Computed values

Formula & Symmetry & System & Method & Remark & Result \\
\hline
hexagonal SrCoSb & #194 & - & r2SCAN & doubtful: the run may have ended in a false, metastable or unconverged electronic or spin state & compression modulus 63 GPa \\
rhombohedral Ag$_6$AsPS$_6$ & #146 & at 1 GPa & r²SCAN+D3(BJ) & - & theoretical VBM–CBM gap 1.20 eV \\